Within LDA, In3Ga2AlP6 (No. 25) is found to have a calculated energy gap of 1.11 eV.

Within HSE06+D3(BJ), Hf2PtSe6 (No. 148) (at the lattice parameters of Hf2ZrSe6) is found to have a calculated energy gap of 1.21 eV.

Within BEEF-vdW, LaNb2Ru3 (P4/mmm) is found to have a calculated energy gap of 0.00 eV.

hexagonal Pd2Ge (P-62m) (-1% biaxial strain in the (0001) plane) was studied in LAK, where its calculated energy gap equals 0.00 eV.

Ga4Si (No. 87) was studied in GGA-PBEsol, where its calculated energy gap equals 0.00 eV.

MgSn3O4 (No. 38) was studied in HSE, where its calculated energy gap equals 1.46 eV.

Within HSE, KCu2SbSe4 (I-42m) (remark: doubtful) is found to have a calculated energy gap of 1.15 eV.

Within r2SCAN+D3(BJ), ordered In0.25Ga0.75Sb0.75As0.25 (No. 156) is found to have a calculated energy gap of 0.00 eV.

Mg6CdO7 (No. 166) was studied in mBJ, where its calculated energy gap equals 4.12 eV.

Within HSE, ordered AlAs0.75Sb0.25 (No. 38) is found to have a calculated energy gap of 1.50 eV.

Within r2SCAN+rVV10, CuSc2O (R3m) (+3% biaxial strain in the (0001) plane) is found to have a calculated energy gap of 0.00 eV.

Within vdW-DF2, Ba2LiMgAu4Zn4 (No. 12) is found to have a calculated energy gap of 0.00 eV.

LaNiCuSi (No. 187) was studied in HSE, where its calculated energy gap equals 0.00 eV.

Within HISS, Heusler ScCu2Ga (Fm-3m) is found to have a calculated energy gap of 0.00 eV.

Within HSE, CoCu2 (No. 189) is found to have a calculated energy gap of 0.00 eV.

Sr3NF3 (Pm-3m) was studied in HSE12, where its calculated energy gap equals 2.58 eV.